First-principles data

According to r²SCAN, AcRu3Ta2 (space group P4/mmm, no. 123) has a G-modulus of 76 GPa and an elastic modulus of 198 GPa.

At the r2SCAN+U level, B2BeO4 (space group Cc, no. 9) shows a G-modulus of 175 GPa and an elastic modulus of 424 GPa.

According to r²SCAN, Al2CO (space group Pna21) has a G-modulus of 92 GPa and an elastic modulus of 233 GPa.

According to r2SCAN+U, Ag3O8V2 (space group P-1, no. 2) has a G-modulus of 18 GPa and an elastic modulus of 48 GPa.

At the r²SCAN level, Lu3AlN (space group Pm-3m) shows a G-modulus of 83 GPa and an elastic modulus of 198 GPa.

According to r²SCAN, O14Re2Ti5 (space group P21/c, no. 14) has a G-modulus of 114 GPa and an elastic modulus of 294 GPa.

At the r²SCAN level, C6Ca2Pd (space group P-3m1, no. 164) shows a G-modulus of 71 GPa and an elastic modulus of 176 GPa.

According to GGA-PBEsol, LiNi2Si2 (space group I4/mmm, no. 139) has a G-modulus of 29 GPa and an elastic modulus of 81 GPa.

According to r²SCAN, Co2KP2 (space group I4/mmm, no. 139) has a G-modulus of 44 GPa and an elastic modulus of 107 GPa.

At the r²SCAN level, Ca2Al2O5 (space group Ima2) shows a G-modulus of 86 GPa and an elastic modulus of 217 GPa.

At the r²SCAN level, Al4Ni3O9 (space group C2/m, no. 12) shows a G-modulus of 106 GPa and an elastic modulus of 270 GPa.

According to r²SCAN, Mg5PbPd5Rh (space group P4/mmm, no. 123) has a G-modulus of 31 GPa and an elastic modulus of 86 GPa.

According to r²SCAN, BaSe3 (space group P-421m, no. 113) has a G-modulus of 20 GPa and an elastic modulus of 51 GPa.

At the r²SCAN level, Al3Co (space group Cmcm, no. 63) (NM calculation) shows a G-modulus of 86.4 GPa and an elastic modulus of 213 GPa.

At the r²SCAN level, Hf3Si2Zr (space group P-62m, no. 189) shows a G-modulus of 89 GPa and an elastic modulus of 222 GPa.

According to r²SCAN, CsSb2O4(PO4) (space group C2/m) has a G-modulus of 49 GPa and an elastic modulus of 124 GPa.